the breaking of the Si-N bond in a cluster model of SiCN, SiF3-NHCH3, on reaction with HF2⁻ in the aqueous phase (extra explicit waters: 3, etchant: 1 M, mechanism: associative) was studied in PBE0-D3(BJ)/SMD//B3LYP-D4 (remark: this method missed its lab check), where its Gibbs free energy change at 25 °C on going from the separated reactants to transition state 4 (breaking of the Si-N bond) equals -39.9 kJ mol⁻¹ and its relative free energy of the product complex (PC) at 25 °C, with the sum of the isolated reactants set to zero equals -95.5 kJ mol⁻¹. Within ωB97M-V/SMD//B3LYP-D4, the aqueous-phase F⁻ attack that cleaves the Si–N bond of the SiN_x model cluster SiF3-NHSiH3 (extra explicit waters: 6, etchant: 1 M, mechanism: associative) (remark: this method missed its lab check; in ωB97M-V/SMD it lies below a neighboring minimum, so is no barrier from that side) is found to have a Gibbs free energy of the fourth transition state (2 H transfers) relative to the separated reactants at 25 °C of -14.8 kJ mol⁻¹. the In(OH)2(H2O)-PH2 + H2O2 reaction in water (In–P bond oxidation, cluster model of InP) (stepwise oxidative pathway, 1 M etchant, 2 added explicit waters) was studied in LC-ωPBE-D3(BJ)/SMD//B3LYP-D4 (remark: this method missed its lab check; includes the metal's uptake of water; the metal may hold too few waters), where its ΔG‡ of TS4 measured from the separated reactants (In–O bond-forming step, 25 °C) equals -322.6 kJ mol⁻¹, its Gibbs energy of the fourth intermediate relative to the separated reactants (with the bond whole and a new group other than water on the metal after the oxidant has split, 25 °C) equals -330.5 kJ/mol, its G_rel of the fifth TS (2 H transfers) at 25 °C, referenced to the free reactants equals -306.9 kJ mol⁻¹, its Gibbs energy of the fifth intermediate relative to the separated reactants (with the bond whole and a new group other than water on the metal after the oxidant has split, 25 °C) equals -334.4 kJ/mol, its Gibbs energy of the sixth transition state relative to the separated reactants (In-P breaks and H transfer, 25 °C) equals -284.8 kJ/mol and its relative free energy of the product complex (PC) at 25 °C, with the sum of the isolated reactants set to zero equals -412.5 kJ mol⁻¹.